Task: estimate the r2SCAN+rVV10 shifted to the HSE06 gap result for C14H13F2N3O2S (P-1).
Answer: photon energy hν at the 1 per micron onset of direct absorption 2.90 eV, computed excess of the optical onset over the energy gap 0.05 eV, photon energy hν at the 10 per micron onset of direct absorption 2.95 eV, direct absorption coefficient at 589 nm 0.00 per μm and maximum theoretical PV efficiency for a 0.5-micrometer-thick absorber (direct absorption only) 3.7 %

Task: estimate the r2SCAN+rVV10 shifted to the HSE06 gap result for Cs2HgTiS4 (Fddd).
Answer: photon energy hν at the 1 per micron onset of direct absorption 3.63 eV, computed excess of the optical onset over the energy gap 0.17 eV, photon energy hν at the 10 per micron onset of direct absorption 3.85 eV, direct absorption coefficient at 589 nm 0.00 per μm and maximum theoretical PV efficiency for a 0.5-micrometer-thick absorber (direct absorption only) 0.8 %